DFT results

substitutionally Cl-doped Zn2SnO4 (P4122) (3.12% of O sites, 1.5×10²¹ cm⁻³), dopants neutral and periodically repeated, neighbours 3 Zn and 1 Sn, cell held at the undoped r2SCAN lattice, Wyckoff site symmetry 1, SOC off by LAK on r²SCAN geometries (remark: not checked against measurements) → Fermi energy above the conduction band edge for jellium doping of the pure host to the same electron density 1.366 eV
CdS:Ga (wurtzite, P63mc) with Ga_Cd on 6.25% of the Cd sublattice, 1.2×10²¹ cm⁻³, periodic dopant array, charge state q = 0, cell fixed to the undoped r2SCAN+rVV10 lattice, no SOC by r²SCAN (remark: not checked against measurements) → penetration of the Fermi level into the rigid conduction band of the undoped host filled with as many electrons 1.348 eV, rigid-band DOS at E_F of the host at the same n-type carrier concentration 2.3e+21 per eV per cm³
InGaZnO4 (space group R3m) with 4% Zr substitution on the Zn sublattice (4.9×10²⁰ cm⁻³), crystal with separate Ga and Zn layers, neutral dopants in a periodic supercell, undoped r2SCAN lattice parameters, without SOC by LAK on r²SCAN geometries (remark: not checked against measurements) → Fermi energy measured from the bottom of the conduction band 1.087 eV
BN in the cubic F-43m structure with 6.25% of the B atoms replaced by Si (5.3×10²¹ cm⁻³), non-SOC calculation, ordered array of neutral impurities, host at its undoped r2SCAN lattice constants by HSE06 on r²SCAN geometries (remark: not checked against measurements; the Fermi level is uncertain) → Fermi energy measured from the bottom of the conduction band 1.260 eV